* GeSiO4 (#65): DFT (PBEsol) average volume per atom 8.6 Å³ per atom
* AgZnNO4 (#82): hybrid DFT (HSE06) computed band gap 3.41 eV
* In2Al4P3Bi3 (#156): hybrid DFT (HSE06) (remark: doubtful: it includes the strain energy of another functional's geometry) formation energy from the elements -0.20 eV/atom
* MoWRh4Cu2 (Cmmm): vdW-DF3-opt1 average volume per atom 13.6 Å³ per atom
* Zr2HfS2Se4 (#156), same cell size and shape as Zr2PtS2Se4: rVV10 computed band gap 0.23 eV
* ZrRu2Sb (#123): DFT (PBEsol) bulk resistivity × MFP, directional mean 19.18 10⁻¹⁶ Ω m², (ρλ)_ab 31.39 10⁻¹⁶ Ω m², ρ × λ parallel to the c axis 10.79 10⁻¹⁶ Ω m², νH 0.332, longitudinal sound speed in the polycrystalline material 5.457 km s⁻¹, shear sound speed (polycrystalline) 2.738 km s⁻¹
* BaNi2Si (#166): hybrid DFT (HSE06) Debye temperature derived from elastic moduli 268.0 K
* BeCd2STe2 (#8): PET-OMAD-S (machine-learned potential) (remark: without LO-TO splitting) top zone-centre optical mode 548 cm⁻¹
* ZrVN2 (Pmma): hybrid DFT (HSE06) net spin moment 0.34 Bohr magnetons per atom
* Ag2Zn3Al3 (R32): hybrid DFT (HSE06) (remark: doubtful) density of states within about 0.2 eV of the Fermi energy 0.128 states/eV per atom
* YPt2Al (#166): optB88-vdW density of states within about 0.2 eV of the Fermi energy 0.478 states/eV per atom, average Fermi velocity 6.284 10⁵ m/s
* AuSb (#139): DFT (PBEsol) average volume per atom 22.7 Å³ per atom
* Mg2GaSn (#139), same cell size and shape as Mg2AlSn: SCAN+rVV10 density of states within about 0.2 eV of the Fermi energy 0.395 states/eV per atom, average Fermi velocity 13.22 10⁵ m/s
* Mo (molybdenum), uniaxially strained by +1.5% along [001]: LAK (ρλ)_ab 6.990 10⁻¹⁶ Ω m², ρ × λ parallel to the c axis 7.048 10⁻¹⁶ Ω m², E_strain 4.545 meV atom⁻¹, uniaxial stress (tension positive) 5.683 GPa
* In2GeS (R-3m): HSE03 (remark: without LO-TO splitting) top zone-centre optical mode 156 cm⁻¹
* Be4SO3 (Amm2): DFT (PBEsol) lowest zone-centre optic mode frequency (negative when imaginary) 134.6 cm⁻¹, mean electronic dielectric constant ε∞ 3.945, polarization-averaged long-wavelength refractive index 1.986